First-principles data

| Crystal | Space group | Functional | Result |
|---|---|---|---|
| Hf$_{3}$Rh$_{2}$Pd | Cmmm | r2SCAN | mean net atomic charge of Hf from Bader analysis 1.60 e; mean net atomic charge of Rh from Bader analysis -1.67 e; mean net atomic charge of Pd from Bader analysis -1.48 e |
| ordered Hf$_{0.5}$Zr$_{0.5}$Pd | Pmc2$_{1}$ | r2SCAN | mean net atomic charge of Hf from Bader analysis 1.63 e; mean net atomic charge of Zr from Bader analysis 1.61 e; mean net atomic charge of Pd from Bader analysis -1.62 e |
| Sr$_{3}$Mn$_{2}$ZrO$_{9}$ | P$\bar{3}$m1 | r2SCAN+U | mean net atomic charge of Sr from Bader analysis 1.63 e; mean net atomic charge of Mn from Bader analysis 2.03 e; mean net atomic charge of Zr from Bader analysis 2.60 e; mean net atomic charge of O from Bader analysis -1.28 e |
| PdO$_{2}$ (palladium dioxide) | Pnnm | r2SCAN | mean net atomic charge of Pd from Bader analysis 1.57 e; mean net atomic charge of O from Bader analysis -0.78 e |
| K$_{3}$TlPd$_{3}$O$_{8}$ | C2/m | r2SCAN | mean net atomic charge of K from Bader analysis 0.84 e; mean net atomic charge of Tl from Bader analysis 1.40 e; mean net atomic charge of Pd from Bader analysis 1.28 e; mean net atomic charge of O from Bader analysis -0.97 e |
| Sr$_{2}$PdPt$_{3}$Al$_{4}$ | P$\bar{4}$m2 | r2SCAN | mean net atomic charge of Sr from Bader analysis 1.41 e; mean net atomic charge of Pd from Bader analysis -1.44 e; mean net atomic charge of Pt from Bader analysis -2.79 e; mean net atomic charge of Al from Bader analysis 1.75 e |
| Y6MnSn2 | P-62m | r2SCAN | mean net atomic charge of Y from Bader analysis 1.28 e; mean net atomic charge of Mn from Bader analysis -2.89 e; mean net atomic charge of Sn from Bader analysis -2.39 e |
| WMo$_{3}$Te$_{2}$Se$_{2}$S$_{4}$ | P3m1 | r2SCAN+rVV10 | mean net atomic charge of W from Bader analysis 1.49 e; mean net atomic charge of Mo from Bader analysis 0.99 e; mean net atomic charge of Te from Bader analysis -0.26 e; mean net atomic charge of Se from Bader analysis -0.52 e; mean net atomic charge of S from Bader analysis -0.73 e |